Calculated properties

According to LAK on r2SCAN geometries, an O atom (bonded to 3 In and 1 Zn; 2.98 Å from the defect) at interstitial H (charge -1; as H on metal; nearest metals In at 1.9 Å, In at 2.0 Å, Zn at 3.3 Å, Zn at 3.3 Å and Ga at 3.3 Å) in non-crystalline InGaZnO₄ (remark: such values missed their lab check; a learned potential made the glass; usually not the lowest form at this charge; the sign means little, as η is near 1) has a C_Q(¹⁷O) of -2.10 MHz.